DFT results

r2SCAN+rVV10 gives a free-standing (10-10) film of 6 cation layers cut from wurtzite (P63mc) AlN (3×2 cell, bare, doped with 1 Lu for Al per 92 Å² cell, dopants in the second cation layer) (remark: not checked against measurements) a mean effective coordination number of Lu of 3.9, a mean bond length of Lu of 2.140 Å, a mean Bader charge of Lu of 1.84 e and a mean change in the bond vectors far from the dopants of 0.00 Å.